HfTi2Co4As4 (Pm, #6) | DFT-r2SCAN | average Bader charge of Hf 1.69 e | average Bader charge of Ti 1.41 e | average Bader charge of Co -0.20 e | average Bader charge of As -0.93 e
Hf6NbIn5 (Cmmm, #65) | DFT-r2SCAN | Hf 5d contribution to N(EF) in states per eV per Hf atom 0.74 | Nb 4d contribution to N(EF) in states per eV per Nb atom 0.68 | In 5s contribution to N(EF) in states per eV per In atom 0.016 | In 5p contribution to N(EF) in states per eV per In atom 0.22
Nb4Cr3Ru (Pmmm, #47) | DFT-r2SCAN | reflectance at 450 nm 60 % | reflectance at 550 nm 61 % | reflectance at 633 nm 58 % | reflectance at 650 nm 58 %
NbSb3(PO4)6 (R3, #146) | DFT-r2SCAN | B0 62 GPa
BiCuO3 (Pnma, #62) | r2SCAN shifted to the HSE06 gap | n∞ 2.72 | ε∞ 7.40 | refractive index at a wavelength of 589 nm 3.14 | optical birefringence (λ → ∞) 0.300 | birefringence (λ = 589 nm) 0.647 | absorption threshold for vertical transitions at α = 1 μm⁻¹ 1.65 eV
NaPuH2Br8 (P-1) | r2SCAN+rVV10 shifted to the HSE06 gap | calculated E_onset − Eg 0.22 eV | absorption threshold for vertical transitions at α = 10 μm⁻¹ 2.15 eV | optical absorption coefficient for vertical transitions at a wavelength of 589 nm 7.4 per μm | theoretical maximum power conversion efficiency of a 0.5 μm thick solar cell from direct absorption 24.9 %
VRhH (P4/mmm) | DFT-r2SCAN | DOS at the Fermi level 0.41 per eV per atom
LiCe3(PO4)4 (P1) | r2SCAN+U | mean atomic volume 12.5 Å3/atom